First-principles data

## orthorhombic HfTaTi₂N₄ (space group No. 47)
r²SCAN results
density of states within about 0.2 eV of the Fermi level: 0.398 states/eV per atom

## hexagonal Hf₂Zr₂Al₃ (space group No. 191)
BLYP results
density of states within about 0.2 eV of the Fermi level: 0.546 states/eV per atom

## hexagonal CeSeH (space group No. 194)
GGA-PBEsol results
density of states within about 0.2 eV of the Fermi level: 2.148 states/eV per atom
spin polarisation near the Fermi level: 93.06 %
largest spin moment on one atom: 0.796 μB

## tetragonal BaCoCu₂O₄ (space group No. 123), keeping the SrCoCu₂O₄ lattice
r²SCAN results
remark: doubtful: the run may have ended in a false, metastable or unconverged electronic or spin state
density of states within about 0.2 eV of the Fermi level: 0.608 states/eV per atom
spin polarisation near the Fermi level: -78.28 %
largest spin moment on one atom: 1.534 μB